{"formula": "sodium bismuth fluoride (NaBiF₄)", "sg": "R3̄m", "xc": "r²SCAN", "volume [Å³/atom]": 14.9}
{"formula": "Mg2B24C", "sg": "P-4n2", "xc": "r²SCAN", "volume [Å³/atom]": 7.5}
{"formula": "Rb₈Ag₂PbBi₅", "sg": "P1", "xc": "r²SCAN+rVV10", "volume [Å³/atom]": 40.8}
{"formula": "BaIn2Al2", "sg": "I4/mmm", "xc": "r²SCAN", "volume [Å³/atom]": 26.7}
{"formula": "RbRhAs", "sg": "P4/nmm", "xc": "r²SCAN+rVV10", "volume [Å³/atom]": 30.1}
{"formula": "LiN", "sg": "I4̄m2", "xc": "r²SCAN", "volume [Å³/atom]": 8.9}
{"formula": "CsTl₄Pb₃", "sg": "R3̄m", "xc": "r²SCAN", "volume [Å³/atom]": 36.4}
{"formula": "SrPbB₈O₁₄", "sg": "Pm", "xc": "r²SCAN", "volume [Å³/atom]": 8.5}
{"formula": "wurtzite GeSi", "sg": "P63mc", "xc": "r²SCAN+rVV10", "volume [Å³/atom]": 21.1}
{"formula": "LiSiON", "sg": "Pnma", "xc": "r²SCAN", "volume [Å³/atom]": 9.8}
{"formula": "CsAu₃", "sg": "R3̄m", "xc": "r²SCAN", "volume [Å³/atom]": 31.3}
{"formula": "YbCuAs", "sg": "P6₃/mmc", "xc": "r²SCAN", "volume [Å³/atom]": 19.0}